Q: What does DFT-PBE give for a B11 TiCu(110) slab (6.6 Å thin film)?
A: The surface energy is 1.84 J/m2.

Task: estimate the PET-OMat-S (machine-learned potential) result for an In4NP2As(11-20) slab [R3m, No. 160] (8.1 Å thin film).
Answer: surface energy 0.40 J/m2

Task: estimate the DFT-PBEsol result for a NaSi2(001) slab [P4_132, No. 213] (6.4 Å thin film).
Answer: surface energy 0.63 J/m2

Q: What does DFT-r2SCAN give for a ThCu2(10-11) slab [P6/mmm, No. 191] (10.1 Å thin film)?
A: The surface energy is 1.27 J/m2.

Q: What does DFT-PBE give for a γ′-NbCo3(111) slab (4.1 Å thin film) (remark: doubtful: it includes the strain energy of another functional's geometry)?
A: The surface energy is 2.52 J/m2.

Q: What does CHGNet 0.3.0 (machine-learned potential) give for the (11-20) surface of HgZnSeTe [R3m] (8.8 Å film)?
A: The surface energy is 0.07 J/m2.

Q: What does PET-OMAD-S (machine-learned potential) give for an Y2AlSi2(100) slab [Immm, No. 71] (10.2 Å thin film)?
A: The surface energy is 1.41 J/m2.

Task: estimate the DFT-PBEsol result for a BeNi(110) slab [Pm-3m, No. 221] (9.1 Å thin film).
Answer: surface energy 2.61 J/m2

Q: What does MACE-MPA-0+D3(BJ) (machine-learned potential) give for a MgGeO3(100) slab [C2/m, No. 12] (6.2 Å thin film)?
A: The surface energy is 0.57 J/m2.

Task: estimate the PET-OMAD-S (machine-learned potential) result for an InAl3(0001) slab [P6_3/mmc, No. 194] (7.7 Å thin film).
Answer: surface energy 0.65 J/m2

Task: estimate the PET-OMat-S (machine-learned potential) result for a MgCuP(100) slab [Pnma, No. 62] (9.7 Å thin film).
Answer: surface energy 0.81 J/m2

Task: estimate the DFT-r2SCAN result for a corundum-type Ga2O3(0001) slab (6.7 Å thin film).
Answer: surface energy 1.19 J/m2

Task: estimate the PW91 result for a chalcopyrite AgGaSe2(110) slab (8.6 Å thin film) (remark: doubtful: it includes the strain energy of another functional's geometry).
Answer: surface energy 0.26 J/m2

Task: estimate the MS2 result for a ScCu2InO4(010) slab [C2/m, No. 12] (8.1 Å thin film) (remark: doubtful: it includes the strain energy of another functional's geometry).
Answer: surface energy 1.13 J/m2

Q: What does DFT-PBE give for a Ni2GeSi(010) slab [Pmc2_1, No. 26] (11.5 Å thin film)?
A: The surface energy is 1.92 J/m2.

Task: estimate the EAM (force field) result for the (0001) surface of 4H-Ag [P63/mmc] (4.7 Å film).
Answer: surface energy 0.61 J/m2
Experimentally, Ag (Fm-3m) has a mean surface energy of 1.14 J/m².

Task: estimate the DFT-PBE result for an alpha-LiAlO2(11-20) slab (7.1 Å thin film).
Answer: surface energy 1.99 J/m2

Q: What does DFT (LDA) give for a face-centered cubic Al(111) slab (18.7 Å thin film)?
A: The surface energy is 0.98 J/m2.
In the lab, Al (Fm-3m) shows a mean surface energy of 1.1 J/m² (300 K, approximate).

Task: estimate the RPBE result for a Hg2SeTe(11-20) slab [R3m, No. 160] (9.1 Å thin film) (remark: doubtful: it includes the strain energy of another functional's geometry).
Answer: surface energy 0.04 J/m2

Task: estimate the DFT (LDA) result for the (11-20) surface of CrPtTe2 [P-3m1] (8.3 Å film) (remark: doubtful: it includes the strain energy of another functional's geometry).
Answer: surface energy 0.63 J/m2

Q: What does SevenNet-l3i5 (machine-learned potential) give for a PdSe2(010) slab [Pa-3, No. 205] (12.5 Å thin film)?
A: The surface energy is 0.05 J/m2.

Q: What does DFT-r2SCAN give for a SnGeO4(010) slab [Cmmm, No. 65] (6.6 Å thin film) (remark: doubtful: it includes the strain energy of another functional's geometry)?
A: The surface energy is 1.15 J/m2.

Task: estimate the DFT (LDA) result for a ZrTiSi2(010) slab [Pmn2_1, No. 31] (13.4 Å thin film) (remark: doubtful: it includes the strain energy of another functional's geometry).
Answer: surface energy 2.79 J/m2

Task: estimate the DFT-PBEsol result for a TiCrC2(11-20) slab [R-3m, No. 166] (8.8 Å thin film) (remark: doubtful).
Answer: surface energy 3.07 J/m2